Relaxed structures from a DFT study of these cases:
- an O vacancy with 2 N in place of 2 O beside it near the interface of amorphous ZrO2 on amorphous Al2O3
- an O vacancy near the interface of amorphous ZrO2 on amorphous Al2O3

They can include metastable forms and reference structures, such as a clean host or a free molecule. Learned potentials proposed many of the starting structures, and made any amorphous part.

A periodic cell (Al52N2O155Zr40, charge +1, net moment 1 μB), relaxed in r2SCAN:
249
Lattice="11 0 0 0 11 0 0 0 23.5601" pbc="T T T"
O 7.144 7.536 0.004
O 0.678 4.507 0.138
Zr 10.984 6.56 0.133
Al 3.233 7.121 0.115
Zr 4.614 2.212 0.437
Zr 1.125 9.465 0.39
O 9.587 3.13 0.536
O 2.32 0.15 0.588
O 3.655 5.394 0.588
Zr 8.153 1.785 0.821
O 10.12 8.303 1.041
Zr 8.105 9.007 1.058
Zr 4.519 9.938 1.089
O 1.659 7.542 1.272
O 4.391 7.728 1.425
O 8.65 10.95 1.428
O 7.384 5.274 1.452
O 0.838 1.939 1.651
O 6.351 9.813 1.79
Zr 5.265 5.719 1.901
O 4.354 1.04 2.016
O 4.993 3.641 2.004
O 10.2 5.879 2.084
Zr 0.02 3.813 2.152
O 0.763 9.822 2.394
O 6.973 1.605 2.599
O 3.333 9.844 2.728
Zr 2.088 0.596 2.755
O 1.623 4.339 3.083
Zr 10.65 8.066 3.057
O 8.535 8.963 3.123
Zr 8.29 5.406 3.278
O 6.64 6.771 3.346
Zr 2.979 7.919 3.302
O 3.936 6.122 3.42
O 9.485 3.663 3.537
Zr 7.469 10.792 3.517
Zr 5.2 2.355 3.605
O 1.243 7.087 3.941
O 3.295 1.605 4.103
O 6.946 3.991 4.147
O 9.117 0.835 4.157
O 9.366 6.952 4.359
O 6.026 9.59 4.444
O 0.99 0.774 4.458
Zr 2.665 4.975 4.649
O 4.411 3.867 4.732
Zr 7.445 7.956 4.85
Zr 8.378 2.587 5.002
O 10.848 8.992 4.967
O 6.526 1.492 5.169
O 3.426 8.392 5.207
Zr 10.408 10.898 5.5
O 8.389 9.842 5.572
O 1.781 3.403 5.661
O 7.468 6.035 5.718
Zr 2.366 1.437 5.969
Zr 5.828 4.761 5.988
Zr 10.872 7.192 6.07
Zr 4.793 9.515 6.144
O 1.582 5.914 6.187
O 4.193 0.491 6.274
O 10.021 1.996 6.294
O 10.164 5.218 6.29
O 4.152 5.932 6.374
O 7.636 3.527 6.681
O 6.522 8.371 6.653
O 1.335 10.892 6.755
Zr 0.7 4.154 7.22
O 4.859 3.345 7.281
Zr 5.838 1.539 7.452
Zr 8.468 5.366 7.519
O 9.305 7.45 7.5
O 1.106 8.092 7.466
Zr 7.861 9.724 7.539
O 9.955 10.459 7.538
Zr 2.914 6.932 7.607
O 7.837 0.859 7.752
O 1.543 2.367 7.948
O 5.87 10.445 7.868
O 6.427 5.377 8.02
O 3.783 8.778 7.979
Zr 9.609 1.642 8.303
O 9.939 3.759 8.375
Zr 0.799 9.903 8.427
O 1.509 5.476 8.602
O 4.091 1.144 8.825
Zr 5.145 4.31 9.125
O 6.299 2.579 9.274
O 4.047 6.135 9.328
O 0.023 0.685 9.514
O 8.454 9.361 9.521
Zr 4.414 10.21 9.482
O 8.677 5.739 9.558
O 2.29 10.498 9.728
Zr 2.352 1.82 9.756
O 3.206 3.719 9.875
O 5.835 8.582 9.99
Zr 9.529 7.549 10.095
O 0.158 8.787 10.093
O 9.105 2.184 10.273
Zr 2.061 5.336 10.524
O 2.322 7.391 10.522
Zr 9.636 4.197 10.564
O 5.963 0.056 10.651
O 0.724 3.647 10.732
Zr 4.479 7.447 10.908
O 10.799 6.101 11.098
Zr 7.339 9.56 11.123
Zr 5.811 2.013 11.181
O 5.576 4.192 11.25
O 3.897 1.61 11.448
O 3.754 9.276 11.377
Zr 10.263 0.808 11.46
O 1.479 1.388 11.627
Zr 1.655 9.026 11.591
N 8.522 7.983 11.804
O 8.339 0.173 12.103
O 8.777 4.233 12.239
O 3.594 5.848 12.232
N 6.114 7.004 12.309
Al 0.981 3.051 12.422
O 0.009 10.131 12.356
Al 5.419 5.275 12.684
Al 2.88 1.174 12.853
O 10.542 2.166 12.924
Al 10.92 6.207 12.896
O 6.563 1.948 13.013
O 0.93 4.746 13.137
O 1.299 7.411 13.057
Al 7.791 7.052 13.224
O 2.207 10.42 13.367
O 2.349 2.792 13.561
Al 8.122 1.09 13.708
O 9.309 6.151 13.732
Al 2.867 6.634 13.78
O 4.278 0.614 13.9
O 6.686 4.656 13.883
Al 8.466 4.354 14.031
O 3.733 8.206 14.124
Al 0.429 10.58 14.069
O 9.637 0.265 14.391
Al 5.628 1.547 14.456
O 8.633 2.642 14.492
O 4.688 5.881 14.457
Al 3.647 10.002 14.467
Al 1.64 4.013 14.821
O 7.001 7.384 14.864
O 6.973 0.545 14.988
Al 10.263 2.064 15.011
O 0.855 1.073 15.088
O 2.208 5.736 15.22
Al 5.144 7.658 15.153
Al 5.649 4.653 15.332
O 0.042 9.395 15.315
O 10.903 3.796 15.378
O 5.258 2.911 15.53
O 5.25 9.512 15.627
O 8.457 4.946 15.898
O 8.213 9.408 16.034
O 2.957 10.65 15.97
Al 9.68 10.489 16.082
Al 2.168 1.242 16.24
O 2.397 3.077 16.18
Al 8.211 7.63 16.198
Al 6.722 10.451 16.34
O 9.901 7.074 16.421
Al 10.204 5.098 16.514
O 9.739 1.256 16.631
Al 0.083 8.366 16.733
O 4.463 7.305 16.771
O 5.292 0.649 17.038
Al 2.28 6.161 16.976
O 5.936 4.922 17.065
Al 4.219 10.216 17.189
Al 5.509 2.36 17.257
O 0.701 5.459 17.428
O 1.677 7.836 17.354
O 7.229 2.773 17.515
Al 7.71 4.549 17.461
O 7.36 7.259 17.719
O 10.395 9.791 17.661
Al 8.505 1.593 17.771
O 7.676 0.035 17.875
O 2.549 1.437 17.945
Al 2.58 3.296 17.958
Al 5.622 7.63 18.027
O 9.602 4.329 18.093
O 3.223 5.109 18.052
O 5.619 9.402 18.22
O 4.448 3.08 18.513
O 2.974 9.999 18.46
Al 4.945 4.928 18.61
Al 2.095 8.586 18.904
O 1.173 3.509 19.081
Al 0.135 5.012 19.135
O 7.592 5.068 19.18
Al 6.967 10.113 19.203
O 9.066 2.058 19.344
Al 10.663 10.391 19.311
O 5.285 6.566 19.364
Al 2.648 0.46 19.506
Al 7.981 6.889 19.488
O 9.718 6.766 19.622
O 0.827 0.62 19.749
Al 8.796 3.836 19.774
O 0.588 8.948 19.752
O 7.636 8.697 19.948
O 1.118 6.219 20.092
O 3.004 7.91 20.211
O 6.664 0.427 20.392
Al 0.942 2.32 20.38
O 5.294 4.382 20.411
O 2.708 1.99 20.471
O 9.388 10.784 20.455
Al 3.93 3.193 20.636
Al 10.964 7.508 20.56
Al 8.222 1.32 20.745
O 10.271 4.186 20.71
O 3.728 10.608 20.803
Al 2.643 6.29 21.012
O 7.8 3.09 21.086
Al 5.616 6.013 21.165
O 7.27 6.713 21.212
O 2.941 4.512 21.362
Al 3.944 8.836 21.43
Al 5.251 0.227 21.513
O 5.011 2.211 21.658
O 5.646 9.298 21.737
Al 7.216 8.438 21.754
Al 6.335 3.435 21.896
O 4.275 6.921 21.951
O 0.421 2.409 22.102
Al 9.579 10.652 22.209
O 0.013 8.036 22.253
O 8.567 1.067 22.476
Al 10.298 3.845 22.544
O 6.189 5.032 22.647
O 8.456 9.395 22.599
O 1.9 6.342 22.653
O 9.366 5.505 22.887
O 0.107 10.94 22.995
Al 2.435 4.529 23.127
O 3.09 8.907 23.073
O 5.109 0.315 23.271
Al 7.646 5.85 23.282
O 2.738 2.762 23.446
Al 1.254 1.517 23.477
O 6.574 2.666 23.533

A periodic cell (Al52N2O155Zr40), relaxed in r2SCAN:
249
Lattice="11 0 0 0 11 0 0 0 23.5601" pbc="T T T"
O 7.138 7.534 0
O 0.67 4.506 0.133
Zr 10.972 6.555 0.128
Al 3.234 7.121 0.109
Zr 4.608 2.23 0.447
Zr 1.113 9.462 0.373
O 9.582 3.124 0.543
O 2.309 0.149 0.573
O 3.65 5.396 0.587
Zr 8.145 1.781 0.851
O 10.099 8.288 1.026
Zr 8.091 9.006 1.064
Zr 4.512 9.947 1.079
O 1.645 7.536 1.277
O 4.384 7.722 1.418
O 8.658 10.939 1.4
O 7.359 5.253 1.455
O 0.837 1.941 1.654
O 6.34 9.814 1.793
Zr 5.25 5.728 1.925
O 4.342 1.042 2.008
O 4.972 3.639 2.007
O 10.206 5.862 2.056
Zr 0.006 3.818 2.16
O 0.754 9.802 2.375
O 6.96 1.575 2.608
O 3.314 9.836 2.689
Zr 2.064 0.578 2.761
Zr 10.63 8.036 3.032
O 1.617 4.337 3.075
O 8.531 8.945 3.119
Zr 8.236 5.373 3.308
O 6.627 6.773 3.327
Zr 2.942 7.907 3.262
O 3.917 6.121 3.433
O 9.466 3.645 3.542
Zr 5.189 2.34 3.603
Zr 7.44 10.753 3.555
O 1.213 7.042 3.952
O 3.312 1.528 4.128
O 6.897 3.918 4.12
O 9.101 0.799 4.153
O 9.367 6.894 4.302
O 0.952 0.742 4.436
O 6.012 9.552 4.448
O 4.372 3.855 4.715
Zr 2.639 4.97 4.661
Zr 7.487 7.92 4.884
O 10.826 8.961 4.927
Zr 8.363 2.548 4.991
O 3.385 8.422 5.118
O 6.501 1.435 5.166
Zr 10.365 10.843 5.516
O 1.753 3.363 5.621
O 7.461 5.931 5.597
O 8.347 9.817 5.567
Zr 2.328 1.388 5.965
Zr 5.784 4.728 5.984
Zr 10.887 7.146 6.005
Zr 4.763 9.437 6.13
O 1.597 5.874 6.222
O 10.008 1.925 6.308
O 10.195 5.17 6.294
O 4.127 0.426 6.379
O 4.13 5.889 6.465
O 6.467 8.265 6.622
O 7.689 3.501 6.653
O 1.266 10.839 6.717
O 4.885 3.266 7.238
Zr 0.732 4.09 7.228
O 9.14 7.458 7.151
Zr 5.832 1.429 7.419
Zr 8.468 5.379 7.442
O 1.009 8.006 7.514
Zr 7.842 9.569 7.585
O 9.917 10.363 7.567
O 7.81 0.736 7.742
Zr 2.849 6.841 7.769
O 1.675 2.299 7.912
O 3.7 8.717 7.906
O 5.854 10.325 7.865
O 6.443 5.352 7.962
Zr 9.543 1.571 8.295
O 9.977 3.685 8.383
Zr 0.801 9.86 8.418
O 1.532 5.336 8.617
O 4.305 1.081 9.057
O 6.38 2.497 9.147
Zr 5.143 4.292 9.075
O 4.063 6.046 9.443
O 0.01 0.67 9.471
O 8.799 5.738 9.469
O 8.301 9.037 9.524
Zr 4.395 9.975 9.464
O 2.325 10.508 9.643
Zr 2.355 1.763 9.793
O 3.273 3.632 9.888
O 5.728 8.41 9.897
O 0.114 8.894 10.134
Zr 9.591 7.542 10.235
O 9.11 2.176 10.259
O 2.182 7.37 10.293
Zr 9.727 4.162 10.45
Zr 2.133 5.332 10.594
O 0.764 3.585 10.704
Zr 5.644 1.712 10.833
O 5.944 10.795 10.77
O 5.813 4.134 11.023
O 10.844 5.976 11.116
Zr 4.625 7.316 11.207
Zr 7.177 9.178 11.29
Zr 10.234 0.708 11.426
O 3.695 9.138 11.379
O 3.796 1.574 11.469
O 1.414 1.335 11.631
Zr 1.629 8.901 11.606
N 8.811 7.921 11.967
O 8.314 0.155 12.104
O 8.55 4.217 12.106
O 3.353 5.929 12.231
Al 0.924 3.001 12.408
Al 6.853 3.957 12.365
N 6.208 7.666 12.416
O 0.02 10.114 12.399
O 6.442 2.238 12.793
Al 2.816 1.148 12.871
O 10.444 2.151 12.861
Al 10.921 6.207 12.897
O 1.256 7.421 13.053
O 0.83 4.68 13.154
Al 7.762 7.07 13.293
O 2.204 10.442 13.397
Al 8.213 1.057 13.649
O 2.273 2.755 13.568
O 9.349 6.059 13.771
O 4.289 0.645 13.854
O 6.875 4.795 13.917
Al 2.948 6.618 13.852
Al 0.449 10.57 14.084
O 3.665 8.262 14.184
Al 5.609 1.665 14.283
Al 8.67 4.435 14.261
O 9.649 0.281 14.421
O 8.609 2.662 14.444
Al 3.659 10.036 14.459
O 4.594 6.013 14.626
O 6.927 0.621 14.803
Al 1.579 4.03 14.795
Al 10.244 2.058 15.03
O 7.024 7.336 14.981
O 0.831 1.087 15.112
Al 5.631 4.785 15.227
O 2.107 5.755 15.217
Al 5.128 7.693 15.156
O 5.296 3.005 15.401
O 10.816 3.824 15.385
O 0.04 9.42 15.357
O 5.282 9.554 15.613
O 8.506 4.966 16
O 8.197 9.488 16.001
O 2.98 10.704 15.961
Al 9.69 10.52 16.108
Al 2.169 1.275 16.234
O 2.354 3.11 16.163
Al 6.713 10.562 16.22
Al 8.189 7.718 16.266
O 9.868 7.124 16.486
O 9.71 1.294 16.641
Al 10.219 5.148 16.607
O 4.39 7.452 16.827
Al 0.069 8.397 16.772
O 5.308 0.704 16.949
O 5.933 4.974 17.012
Al 2.294 6.214 16.958
Al 5.508 2.426 17.134
Al 4.237 10.244 17.176
O 1.655 7.869 17.372
O 7.223 2.812 17.468
Al 7.658 4.581 17.481
O 0.722 5.497 17.46
O 10.366 9.828 17.692
O 7.637 0.078 17.837
Al 8.475 1.626 17.778
O 7.327 7.346 17.771
O 2.552 1.475 17.937
Al 2.601 3.332 17.935
O 3.216 5.148 18.034
Al 5.575 7.701 18.065
O 9.652 4.362 18.168
O 5.557 9.466 18.288
O 4.463 3.121 18.397
O 2.962 10.044 18.443
Al 4.932 4.951 18.564
Al 2.106 8.626 18.902
O 1.214 3.533 19.094
Al 0.175 5.013 19.163
O 7.594 5.102 19.182
Al 6.945 10.163 19.183
O 9.034 2.091 19.343
Al 10.667 10.427 19.338
O 5.261 6.576 19.356
Al 2.656 0.492 19.491
Al 7.967 6.951 19.498
O 0.836 0.657 19.747
O 9.695 6.839 19.663
Al 8.813 3.878 19.788
O 0.6 8.986 19.762
O 7.623 8.767 19.961
O 1.11 6.247 20.113
O 3.001 7.936 20.21
O 6.659 0.466 20.393
Al 0.962 2.347 20.392
O 5.271 4.386 20.374
O 2.732 2.012 20.465
O 9.397 10.831 20.477
Al 10.967 7.55 20.573
Al 3.923 3.227 20.685
O 10.297 4.192 20.729
Al 8.22 1.349 20.757
O 3.725 10.63 20.801
Al 2.642 6.315 21.02
O 7.823 3.128 21.107
Al 5.608 6.018 21.138
O 7.237 6.755 21.186
O 2.924 4.533 21.376
Al 3.938 8.858 21.431
Al 5.249 0.243 21.517
O 5.016 2.24 21.677
Al 7.202 8.463 21.753
O 5.632 9.321 21.76
Al 6.353 3.438 21.919
O 4.268 6.925 21.942
O 0.424 2.408 22.107
Al 9.554 10.676 22.236
O 0.038 8.068 22.267
O 8.537 1.085 22.488
Al 10.292 3.839 22.556
O 6.192 5.045 22.618
O 8.448 9.4 22.601
O 1.893 6.352 22.66
O 9.348 5.505 22.883
O 0.088 10.953 23.009
Al 2.423 4.538 23.139
O 3.083 8.907 23.07
O 5.109 0.336 23.272
Al 7.634 5.846 23.308
O 2.732 2.77 23.44
Al 1.248 1.518 23.486
O 6.577 2.682 23.554

A periodic cell (Al52N2O155Zr40), relaxed in r2SCAN:
249
Lattice="11 0 0 0 11 0 0 0 23.5601" pbc="T T T"
O 0.68 4.507 0.132
Zr 10.984 6.56 0.13
Al 3.234 7.123 0.116
Zr 4.618 2.213 0.44
Zr 1.126 9.47 0.387
O 9.586 3.129 0.537
O 2.32 0.156 0.577
O 3.657 5.397 0.588
Zr 8.152 1.784 0.82
O 10.114 8.303 1.031
Zr 8.098 9.008 1.061
Zr 4.518 9.941 1.089
O 1.654 7.546 1.267
O 4.391 7.728 1.425
O 8.656 10.948 1.404
O 7.376 5.268 1.457
O 0.842 1.949 1.648
O 6.348 9.815 1.789
Zr 5.264 5.725 1.913
O 4.354 1.037 2.012
O 4.988 3.642 2.005
O 10.207 5.877 2.069
Zr 0.018 3.826 2.16
O 0.754 9.834 2.377
O 6.964 1.599 2.579
O 3.32 9.845 2.714
Zr 2.084 0.605 2.755
Zr 10.646 8.074 3.045
O 1.618 4.348 3.095
O 8.54 8.975 3.122
Zr 8.271 5.409 3.297
O 6.646 6.794 3.333
Zr 2.981 7.922 3.309
O 3.937 6.122 3.428
O 9.485 3.674 3.544
Zr 7.467 10.798 3.533
Zr 5.206 2.357 3.61
O 1.238 7.097 3.943
O 9.125 0.844 4.136
O 3.294 1.612 4.096
O 6.931 3.981 4.136
O 9.372 6.946 4.33
O 6.029 9.588 4.443
O 0.988 0.78 4.45
O 4.41 3.861 4.747
Zr 2.67 4.974 4.667
Zr 7.468 7.964 4.868
O 10.84 9.006 4.941
Zr 8.381 2.588 5.007
O 6.543 1.48 5.147
O 3.428 8.417 5.186
Zr 10.4 10.907 5.503
O 8.375 9.874 5.566
O 1.781 3.408 5.671
O 7.468 6.016 5.671
Zr 2.366 1.439 5.971
Zr 5.825 4.759 6.006
Zr 10.888 7.205 6.044
O 1.607 5.92 6.198
Zr 4.796 9.527 6.15
O 4.191 0.505 6.276
O 10.011 1.98 6.29
O 10.193 5.229 6.294
O 4.164 5.947 6.385
O 6.518 8.366 6.648
O 7.65 3.538 6.673
O 1.331 10.895 6.743
Zr 0.722 4.171 7.249
O 4.878 3.359 7.304
O 9.236 7.496 7.315
Zr 5.847 1.546 7.496
Zr 8.484 5.41 7.498
O 1.093 8.088 7.474
O 9.958 10.446 7.538
Zr 2.922 6.932 7.643
Zr 7.869 9.706 7.552
O 7.844 0.855 7.778
O 5.876 10.447 7.852
O 1.554 2.364 7.951
O 6.452 5.389 8.017
O 3.771 8.794 7.961
Zr 9.616 1.642 8.311
O 9.95 3.766 8.367
Zr 0.816 9.91 8.432
O 1.533 5.485 8.619
O 4.126 1.156 8.838
Zr 5.169 4.34 9.163
O 6.329 2.598 9.287
O 4.07 6.141 9.345
O 0.018 0.671 9.513
O 8.744 5.805 9.524
O 8.442 9.318 9.531
Zr 4.432 10.207 9.501
O 2.311 10.514 9.727
Zr 2.378 1.836 9.767
O 3.223 3.724 9.874
O 5.838 8.625 9.939
O 0.195 8.817 10.1
Zr 9.567 7.594 10.208
O 9.13 2.2 10.266
Zr 9.655 4.223 10.545
O 2.333 7.402 10.534
O 6.001 0.066 10.642
Zr 2.089 5.359 10.563
O 0.74 3.658 10.738
Zr 4.573 7.451 10.962
O 10.825 6.089 11.125
Zr 5.824 2.02 11.188
Zr 7.32 9.512 11.152
O 5.558 4.179 11.273
O 3.789 9.3 11.4
Zr 10.259 0.8 11.462
O 3.91 1.598 11.454
O 1.489 1.398 11.623
Zr 1.693 9.027 11.599
N 8.648 8.079 11.884
O 8.341 0.178 12.097
O 8.747 4.217 12.197
O 3.542 5.81 12.246
N 6.099 6.983 12.232
Al 0.977 3.051 12.424
O 0.032 10.145 12.355
Al 5.406 5.331 12.695
Al 2.884 1.175 12.856
O 10.548 2.156 12.933
Al 10.903 6.209 12.92
O 6.564 1.942 13.023
Al 7.736 7.05 13.144
O 1.286 7.407 13.074
O 0.896 4.732 13.168
O 2.213 10.428 13.377
O 2.345 2.789 13.567
Al 8.122 1.088 13.701
O 9.263 6.122 13.704
Al 2.851 6.62 13.789
O 4.279 0.614 13.911
O 6.66 4.649 13.888
Al 8.44 4.359 13.998
O 3.704 8.2 14.14
Al 0.432 10.581 14.066
O 9.634 0.263 14.39
Al 5.63 1.544 14.46
O 8.631 2.65 14.479
O 4.641 5.856 14.488
Al 3.648 9.996 14.469
Al 1.627 4.007 14.824
O 6.989 7.373 14.842
O 6.978 0.547 14.997
Al 10.258 2.062 15.003
O 0.851 1.069 15.095
Al 5.141 7.634 15.119
O 2.172 5.734 15.23
Al 5.621 4.64 15.331
O 0.042 9.396 15.315
O 10.902 3.779 15.404
O 5.25 2.895 15.543
O 5.249 9.509 15.619
O 8.45 4.947 15.902
O 8.213 9.393 16.027
O 2.957 10.646 15.975
Al 9.674 10.483 16.075
Al 2.17 1.238 16.237
O 2.397 3.074 16.182
Al 8.206 7.605 16.159
Al 6.724 10.435 16.331
O 9.903 7.065 16.401
Al 10.195 5.087 16.515
O 9.73 1.251 16.626
Al 0.076 8.361 16.725
O 4.463 7.309 16.759
Al 2.264 6.156 16.976
O 5.29 0.637 17.054
O 5.924 4.912 17.066
Al 4.223 10.198 17.182
Al 5.502 2.349 17.266
O 0.688 5.457 17.441
O 1.668 7.832 17.355
O 7.221 2.768 17.526
Al 7.698 4.547 17.456
O 7.367 7.249 17.703
O 10.389 9.785 17.66
Al 8.5 1.587 17.765
O 7.677 0.026 17.87
O 2.539 1.435 17.947
Al 2.57 3.293 17.957
Al 5.628 7.618 18.006
O 9.596 4.318 18.097
O 3.212 5.106 18.054
O 5.621 9.388 18.217
O 4.437 3.075 18.521
O 2.977 9.994 18.459
Al 4.935 4.927 18.606
Al 2.093 8.584 18.9
O 1.166 3.506 19.087
Al 0.123 5.009 19.14
O 7.589 5.067 19.176
Al 6.966 10.105 19.194
O 9.069 2.047 19.339
Al 10.659 10.386 19.308
O 5.282 6.565 19.353
Al 2.647 0.455 19.502
Al 7.984 6.887 19.473
O 9.722 6.756 19.614
O 0.826 0.611 19.749
O 0.586 8.944 19.749
Al 8.79 3.828 19.765
O 7.65 8.697 19.939
O 1.115 6.211 20.098
O 2.998 7.907 20.211
O 6.663 0.42 20.384
Al 0.941 2.311 20.38
O 5.289 4.383 20.406
O 2.706 1.982 20.473
O 9.389 10.78 20.457
Al 3.928 3.189 20.627
Al 10.963 7.504 20.556
Al 8.22 1.313 20.737
O 10.258 4.182 20.712
O 3.728 10.604 20.8
Al 2.643 6.287 21.011
O 7.787 3.079 21.067
Al 5.621 6.014 21.154
O 7.269 6.716 21.194
O 2.94 4.508 21.361
Al 3.947 8.83 21.426
Al 5.251 0.225 21.508
O 5.01 2.208 21.649
Al 7.221 8.434 21.746
O 5.65 9.293 21.726
Al 6.331 3.433 21.888
O 4.278 6.919 21.944
O 0.422 2.409 22.101
O 0.008 8.031 22.246
Al 9.573 10.654 22.213
O 8.566 1.073 22.468
Al 10.297 3.844 22.545
O 6.198 5.032 22.635
O 8.449 9.396 22.597
O 1.904 6.344 22.652
O 9.362 5.502 22.886
O 0.105 10.941 22.991
Al 2.438 4.53 23.127
O 3.095 8.906 23.07
O 5.112 0.314 23.266
Al 7.646 5.842 23.295
O 2.743 2.765 23.445
Al 1.256 1.523 23.477
O 6.574 2.667 23.524
O 7.149 7.531 23.556
